DFT results

formula, space group, system, functional, net spin moment [μB per atom]
FeRu, Pm-3m, "+2% biaxial strain in the (001) plane, other dimensions held", r²SCAN, 0.00
MoTiTe4, P4/mmm, -1.5% biaxial strain in the (001) plane, WC, 0.37
MnZrO3, R-3, on the lattice of MnTiO3, rev-vdW-DF2+U, 0.00
strontium manganite (SrMnO3), P6_3/mmc, same cell size and shape as BaMnO3, HSE06, 0.60